Simulation summary

hexagonal Mo₂BSn (space group P6₃/mmc) by r2SCAN+SOC → average volume per atom 15.0 Å^3/atom
Cu2ZnSnS4 (space group I-4), +1.2% biaxial strain in the (001) plane by DFT (r2SCAN) → energy difference ΔE with respect to the unstrained lattice 1.526 meV/atom, direction-averaged in-plane stress σ_ip (positive for tension) 1.012 GPa